formula & symmetry & case & theory & result & measured \\
\hline
SnSiO4 & Cmmm & -1.5% biaxial strain in the (001) plane & PBE & lattice constant a 6.233 Å; lattice constant b 6.408 Å; lattice constant c 3.010 Å; density 5.822 g/cm³; mean distance to the nearest neighbour 1.841 Å; shortest distance from Sn to its first shell of neighbours 2.035 Å & - \\
PtTaSe$_{4}$ & C2/m & under an applied pressure of 1 GPa & PBE+D3(BJ) & lattice constant a 12.92 Å; lattice constant b 3.602 Å; lattice constant c 6.218 Å; density 9.046 g/cm³; mean distance to the nearest neighbour 2.553 Å; shortest distance from Ta to its first shell of neighbours 2.570 Å & - \\
chalcopyrite copper indium diselenide & - & - & PBE & lattice constant a 5.869 Å; lattice constant c 11.81 Å; density 5.492 g/cm³; mean distance to the nearest neighbour 2.498 Å; shortest distance from Se to its first shell of neighbours 2.444 Å; longest distance from Se to its first shell of neighbours 2.658 Å & a = 5.78, c = 11.62 Å, density 5.77 g/cm³ (chalcopyrite) \\
Na4SbVAs4 & I222 & - & PBE & lattice constant a 6.584 Å; lattice constant b 6.996 Å; lattice constant c 12.02 Å; density 3.385 g/cm³; mean distance to the nearest neighbour 2.659 Å & - \\
rutile stannic oxide & P4$_{2}$/mnm & under uniaxial strain of -3% in the [001] direction & PBEsol & lattice constant a 4.827 Å; lattice constant c 3.120 Å; density 6.886 g/cm³; mean distance to the nearest neighbour 2.050 Å; shortest distance from Sn to its first shell of neighbours 2.050 Å; longest distance from Sn to its first shell of neighbours 2.083 Å & unstrained SnO2 (cassiterite, P42/mnm): density 6.99 g/cm³ (pure material); unstrained SnO2 (rutile, P42/mnm): a = 4.737, c = 3.186 Å (low temperature) \\
GdRu2BGe & Cmcm & - & PBE+U & lattice constant a 4.027 Å; lattice constant b 11.15 Å; lattice constant c 7.313 Å & - \\
Mn$_{8}$Y$_{3}$B$_{6}$ & Fmmm & - & PBE & lattice constant a 5.144 Å; lattice constant b 9.311 Å; lattice constant c 17.18 Å & - \\
Pb2ZrSnO6 & R3m & +1.6% biaxial strain in the (0001) plane & LDA & lattice constant a 5.867 Å; lattice constant c 14.16 Å; density 8.501 g/cm³; mean distance to the nearest neighbour 2.113 Å; shortest distance from Pb to its first shell of neighbours 2.423 Å; longest distance from Pb to its first shell of neighbours 2.451 Å & - \\
ordered Ta$_{1.5}$Nb$_{0.5}$O$_{5}$ & Pmm2 & under uniaxial strain of +1.5% in the [001] direction & r2SCAN & lattice constant a 3.823 Å; lattice constant b 7.283 Å; lattice constant c 6.295 Å; density 7.538 g/cm³; mean distance to the nearest neighbour 1.929 Å; shortest distance from Ta to its first shell of neighbours 1.920 Å & - \\
CuAu$_{2}$V & Fmmm & - & PBE & lattice constant a 5.698 Å; lattice constant b 5.732 Å; lattice constant c 15.54 Å & - \\
CrLiS$_{2}$ & C2/m & under uniaxial strain of +0.5% in the [001] direction & PBEsol & lattice constant a 5.812 Å; lattice constant b 3.440 Å; lattice constant c 5.987 Å; density 3.414 g/cm³; mean distance to the nearest neighbour 2.419 Å; shortest distance from Li to its first shell of neighbours 2.544 Å & unstrained CrLiS2 (ordered NiAs type, P-3m1): density 3.26 g/cm³ (X-ray density, X-ray diffraction) \\
Ti2NbVSi4 & Pmmm & +3% biaxial strain in the (001) plane & PBE & lattice constant a 3.619 Å; lattice constant b 4.530 Å; lattice constant c 7.315 Å; density 4.873 g/cm³; mean distance to the nearest neighbour 2.554 Å; shortest distance from Si to its first shell of neighbours 2.518 Å & - \\
NbSeTe & P3m1 & - & PBE+D3(BJ) & lattice constant a 3.517 Å; lattice constant c 25.57 Å; density 7.262 g/cm³; mean distance to the nearest neighbour 2.671 Å & - \\
MoHfN$_{2}$ & P$\bar{6}$m2 & under an applied pressure of 9 GPa & PBEsol & lattice constant a 2.899 Å; lattice constant c 5.726 Å; density 12.05 g/cm³; mean distance to the nearest neighbour 2.171 Å; shortest distance from N to its first shell of neighbours 2.138 Å; longest distance from N to its first shell of neighbours 2.269 Å & - \\
ordered Hf$_{0.5}$Zr$_{0.5}$SiO$_{4}$ & I$\bar{4}$m2 & +1.6% biaxial strain parallel to (001) & PBE & lattice constant a 6.768 Å; lattice constant c 5.962 Å; density 5.520 g/cm³; mean distance to the nearest neighbour 1.734 Å; shortest distance from Zr to its first shell of neighbours 2.190 Å; longest distance from Zr to its first shell of neighbours 2.267 Å & - \\
ordered W$_{0.5}$Mo$_{0.5}$Ge$_{0.5}$Si$_{1.5}$ & Amm2 & - & PBE & lattice constant a 4.603 Å; lattice constant b 4.600 Å; lattice constant c 7.968 Å; density 8.597 g/cm³; mean distance to the nearest neighbour 2.622 Å; shortest distance from Ge to its first shell of neighbours 2.642 Å & - \\